Calculated properties

We ran GGA-PBE on beta-copper mercury iodide (+1.2% axial strain in the [110] direction) and found that its electron effective mass is 0.19 m_0.
When Pb6 S1 Se3 Te2 [P3m1, #156] is calculated with RPBE, the electron effective mass is 0.19 m_0.
When GaAlPAs [Pmm2] (-0.8% uniaxial strain along [010]) is calculated with GGA-PBEsol, the electron effective mass is 0.31 m_0.
When Ba2 O6 Pb1 Ti1 [P4/mmm, #123] is calculated with r²SCAN, the electron effective mass is 0.29 m_0.
We ran r²SCAN on Al6 Ga1 P7 [Cm, #8] (-2% isotropic strain within the (010) plane) and found that its electron effective mass is 0.33 m_0.
We ran PBE+D3(BJ) on Bi1 Sb3 Se3 Te3 [R3m, #160] (remark: doubtful: the gap is so narrow that the bands may be inverted) and found that its electron effective mass is 0.10 m_0.
We ran GGA-PBE on ZrSnGe3SiN8 [Pm] and found that its electron effective mass is 0.29 m_0.
We ran MS2 on In2 O8 P1 V1 [Amm2, #38] (+3.6% isotropic strain within the (001) plane) and found that its electron effective mass is 0.55 m_0.
When O6 Pb1 Sc2 Zr1 [R32, #155] is calculated with r²SCAN (remark: doubtful), the electron effective mass is 0.78 m_0.
When Li2 Nb1 O6 V1 [R3, #146] is calculated with revPBE (remark: doubtful), the electron effective mass is 2.65 m_0.
When InScO3 [P63/mmc] (on the lattice of InAlO3) is calculated with r2SCAN+rVV10 (remark: doubtful), the electron effective mass is 0.34 m_0.
We ran r²SCAN on ScAlO3 (scandium aluminate) [R32, #155] and found that its electron effective mass is 2.01 m_0.
When CdIn2Se4 (cadmium indium selenide) [I-4, #82] (using the ZnIn2Se4 cell parameters) is calculated with GGA-PBEsol, the electron effective mass is 0.08 m_0. In the lab, unstrained CdIn2Se4 (phase not stated) shows an electron mass of 0.15 m_e.
We ran GGA-PBEsol on Br1 Hg2 I1 [I4mm, #107] and found that its electron effective mass is 0.23 m_0.
We ran revPBE on C8 Ge1 Si7 [P3m1, #156] and found that its electron effective mass is 0.35 m_0.
We ran GGA-PBEsol on LaHfNO2 [Pmma] and found that its electron effective mass is 0.54 m_0.
When InGa5P3As3 [P3m1] is calculated with GGA-PBE, the electron effective mass is 0.04 m_0.
When cubic bismuth stannate (+1.5% isotropic strain within the (001) plane) is calculated with GGA-PBEsol, the electron effective mass is 0.39 m_0.
When hexagonal cadmium selenide is calculated with GGA-PBEsol, the electron effective mass is 0.04 m_0. In experiments on it, the electron mass is 0.13 m_e (wurtzite, 300 K).
We ran GGA-PBEsol on HfZrO4 (HZO) [Pc, #7] (-2% isotropic strain within the (100) plane) and found that its electron effective mass is 1.74 m_0.
When As2 S6 Sn1 Tl2 [P-3, #147] (-2.4% isotropic strain within the (0001) plane) is calculated with r²SCAN, the electron effective mass is 0.40 m_0.
We ran GGA-PBE on Sn3S4Se2 [P-3m1] and found that its electron effective mass is 0.35 m_0.
We ran GGA-PBE on Al1 Ga1 In2 O6 [Cm, #8] (biaxially strained by +1.5% in the (001) plane, cell otherwise fixed) and found that its electron effective mass is 0.24 m_0.
When Be1 Cd4 Te8 Zn3 [Pm, #6] (-2% isotropic strain within the (100) plane) is calculated with PBE+D3(BJ), the electron effective mass is 0.12 m_0.
When delafossite ScAgO2 [R-3m, #166] is calculated with r²SCAN, the electron effective mass is 0.59 m_0.
We ran PBE+D3(BJ) on InGaAlN3 [Cc] and found that its electron effective mass is 0.19 m_0.
When Mg1 Te3 Zn2 [Imm2, #44] is calculated with LAK, the electron effective mass is 0.16 m_0.
We ran GGA-PBE on Br12 Hf1 Pt1 Rb4 [P-3m1, #164] and found that its electron effective mass is 1.05 m_0.
When S1 Se2 Te1 Zn4 [I-4, #82] is calculated with GLLB-SC, the electron effective mass is 0.13 m_0.
We ran r²SCAN on B1 N2 Sc1 [P3m1, #156] (remark: doubtful) and found that its electron effective mass is 0.82 m_0.
When tetragonal strontium magnesium tungstate (+1% axial strain in the [001] direction) is calculated with GGA-PBE (remark: doubtful), the electron effective mass is 1.28 m_0.
We ran LAK on Mg1 Na2 Se2 [Ibam, #72] (+2.4% axial strain in the [001] direction) and found that its electron effective mass is 0.26 m_0.